V_O with added N near the a-Al2O3/a-In3GaZn2O8 interface, a-Al2O3 side of interface 2, d = 0.4 Å; HSE06 (remark: one site in one model; this method missed its lab check); 14N isotropic hyperfine interaction at the main spin-bearing atom, charge state +4 43.0 MHz